Calculated properties

## O vacancy holding two H in amorphous In-Ga-Zn oxide (In:Ga:Zn = 2:1:2), site average, E$_{F}$ at the conduction-band edge, referenced to ½O$_{2}$ and ½H$_{2}$
hybrid DFT (HSE06) results
remark: a learned potential made the glass; not checked against measurements
energy of formation for charge state +2: 2.35 eV
energy of formation for charge state 0: 3.87 eV

## BHBr adsorbed on Mo(110)
rev-vdW-DF2 results
remark: this method missed its lab check
E$_{form}$ (ref. BH$_{3}$(g), HBr(g), H$_{2}$(g)): -3.10 eV

## adsorbed cyclo-CCHCHCHCH on the (10$\bar{1}$5) surface of ruthenium
RPBE//rev-vdW-DF2 results
remark: the same calculation in rev-vdW-DF2 missed its lab check
formation energy referenced to gas-phase CH$_{4}$ and H$_{2}$: 5.66 eV

## one added water molecule (whole or as two hydroxyls) in amorphous InGaZnO4 of low density (4.75 g/cm³), at a site beside a void where it rests at charge 0 as two hydroxyls, with O bonded to Zn at 2.08 Å, In at 2.22 Å, Zn at 2.23 Å, and O bonded to Zn at 2.01 Å, In at 2.36 Å, In at 2.37 Å, Fermi level at the conduction band minimum, against water vapour
DFT (r2SCAN) results
remark: a learned potential made the glass; not checked against measurements, and a related check on crystals missed; without dispersion; one site in one model
energy of formation for charge state 0: -1.68 eV

## interstitial oxygen in amorphous indium gallium oxide (In:Ga = 1:1), at a site where it rests at charge 0 as a peroxide ion, with O bonded to Ga at 1.93 Å, and O bonded to Ga at 1.87 Å, Ga at 1.91 Å, Fermi level at the conduction band minimum, against ½O2
HISS results
remark: a learned potential made the glass; not checked against measurements, and a related check on crystals missed; a single hole may be bound too weakly; one site in one model
energy of formation for charge state -1: 0.21 eV

## SiClF on tetragonal MoSi$_{2}$(112) with Si termination
r2SCAN+rVV10//rev-vdW-DF2 results
remark: the same calculation in rev-vdW-DF2 missed its lab check
E$_{form}$ using HF, SiH$_{4}$, HCl and H$_{2}$ gases as references: -2.74 eV

## Al(acac) adsorbed on Rh(111), acac: acetylacetonate
RPBE//rev-vdW-DF2 results
remark: the same calculation in rev-vdW-DF2 missed its lab check
formation energy (reference phases: Al(s), CH$_{4}$(g), H$_{2}$O(g), H$_{2}$(g)): 3.68 eV

## SiH$_{2}$Cl adsorbed on the Si-terminated TiSi(210) surface (b < c < a)
optB88-vdW//rev-vdW-DF2 results
remark: the same calculation in rev-vdW-DF2 missed its lab check
E$_{form}$ (ref. SiH$_{4}$(g), HCl(g), H$_{2}$(g)): -1.92 eV